First-principles data

A thin (100)-oriented layer of cobalt digermanide (about 7 Å thick, with Ni for the outermost Co) was studied in HISS+SOC, where its computed energy band gap equals 0.0 eV.

Ta_Mo in orthorhombic IrMoO5 in Amm2 (1 in 4) was studied in r2SCAN+rVV10+SOC (remark: doubtful: the average over energy may be far from the value at the Fermi level itself, and can even change the other way), where its average DOS within approximately ±0.4 eV of the Fermi level equals 0.264 states/eV per atom.

Within PET-MAD-S 1.6 (machine-learned potential), Ca8Zn6CdIn in Cmmm is found to have a formation energy per atom of -0.3 eV/atom.

Mg4IrPtSi2 in P-6m2 was studied in PBEsol, where its average DOS within approximately ±0.2 eV of the Fermi level equals 0.163 states/eV per atom, its G_Hill equals 72.36 GPa, its aggregate Young's modulus Y (VRH) equals 178.9 GPa, its elastic tensor component C11 equals 258.3 GPa, its elastic tensor component C12 equals 114.2 GPa and its elastic tensor component C13 equals 40.47 GPa.

triclinic ZnAs2F12 in P-1 was studied in SCAN+rVV10, where its computed lowest direct bandgap equals 5.130 eV.

Within PBEsol, Y_Au⁰ (next to 3 Au, 5 Ga and 2 Y) in triclinic YAu3Ga2 in P-1 (24-atom cell) is found to have an average DOS within approximately ±0.4 eV of the Fermi level of 0.402 states/eV per atom.

Within SOGGA11, O_i⁰ in cubic YCu7O12 in Im-3 (40-atom cell) is found to have an average DOS within approximately ±0.4 eV of the Fermi level of 0.410 states/eV per atom.

Within PET-OMAD-S (machine-learned potential), MgRh5Zn4 in P4/mmm is found to have a bulk modulus of 170 GPa.

monoclinic Ba2BiSbO6(010) in C2/m (6.0 Å film) was studied in r2SCAN, where its VBM depth below vacuum equals 5.4 eV.

Al_Zr⁰ (site 5 of 5) in tetragonal Zr12AgAl3 in P4/mmm (32-atom cell, from the pure elements) was studied in PBEsol, where its E_form equals 0.0 eV.

The (110) surface of HfTiMoNi in P4mm (11.2 Å film) was studied in HISS+SOC (remark: doubtful: it includes the strain energy of another functional's geometry), where its surface formation energy equals 2.3 J/m^2.

hexagonal BaCa3Pd(10-10) in P63/mmc (21.1 Å film) was studied in r2SCAN+SOC, where its work function equals 2.5 eV.

Within r2SCAN, the (001) surface of Au6CuAl2 in Fmmm (18.6 Å film) is found to have a work function of 4.7 eV.

Hf substituting for Zr in ZrNbW4 in F-43m (1 in 4) was studied in PET-MAD-S 1.6 (machine-learned potential), where its substitutional energy equals -0.1 eV.

C_N (next to 3 W and 3 Y) in orthorhombic YWN2 in Pnma (1 in 16) was studied in BEEF-vdW, where its substitutional energy equals 1.6 eV.

Within r2SCAN, S_O (4-fold site) in orthorhombic Mg2BiVO6 in Cmcm (1 in 24) is found to have a lattice parameter a of 7.994 Å, a unit-cell parameter b of 12.43 Å, a c lattice constant of 5.537 Å, a mean distance between the dopant and its 4 nearest neighbours of 2.476 Å and a relative change in volume per atom of 3.647 %.

Within HISS, orthorhombic Fr4RbBr5(010) in Immm (10.9 Å film) is found to have a computed lowest direct bandgap of 5.438 eV.

Within vdW-DF2, tetragonal SrTaIr in P4/nmm is found to have a computed energy band gap of 0.0 eV.

Within PBEsol, monoclinic Ir8Rh2Co(100) in C2/m (13.2 Å film) is found to have a magnetization M of 0.1 μB per atom.

Within r2SCAN+rVV10, a neutral La vacancy in CaLa2CoO6 in R-3 (30-atom cell) is found to have a net spin magnetic moment per cell of 6 μB.

A thin (110)-oriented layer of CV2 (about 7 Å thick, with Cr for the outermost V) was studied in PBEsol, where its magnetization M equals 0.2 μB per atom.

Within PBEsol, Si_As in tetragonal Ni7GaAs2 in I4/mmm (1 in 10) is found to have a substitutional energy of -0.6 eV.

orthorhombic CuFeCoGe2 in Pmma was studied in PET-OMat-S (machine-learned potential), where its bulk modulus equals 149 GPa.

V_C⁰ in rhombohedral Ti2CGe in R-3m (28-atom cell) was studied in HSE06, where its average DOS within approximately ±0.4 eV of the Fermi level equals 0.398 states/eV per atom.